First-principles data

gallium zinc oxide (amorphous, 5 Ga per 1 Zn), Ga atom (neighbours O at 1.86, 1.91 and 1.91 Å; H at 1.95 Å; nearest metal Ga at 2.96 Å; 1.69 Å from the defect) with the most spin in its sphere at an O vacancy holding one H (charge 0; as H on metal; the missing O was bonded to 3 Ga; nearest metals Ga at 1.7 Å, Ga at 2.2 Å, Ga at 2.3 Å, Zn at 3.2 Å and Ga at 3.5 Å)
functional: HSE06 on r²SCAN geometries
remark: a learned potential made the glass; this form is never the stable one in HSE06
net s spin on the atom (in its PAW sphere): 0.144 electrons
net p spin on the atom (in its PAW sphere): 0.097 electrons
net d spin on the atom (in its PAW sphere): 0.006 electrons

gas-phase reaction Pt(MeCp)Me3 + H2O → Pt(MeCp)Me2(OH) + CH4
functional: transition-state theory on PBE0-D3(BJ)
remark: not checked against measurements; the barrier from the reactants' complex may be much higher
log10 of the rate per molecule in s⁻¹ under 100 Pa of the co-reactant (200 °C): -16.4
log10 of the rate per molecule in s⁻¹ under 100 Pa of the co-reactant (300 °C): -13.1
log10 of the rate per molecule in s⁻¹ under 100 Pa of the co-reactant (400 °C): -10.8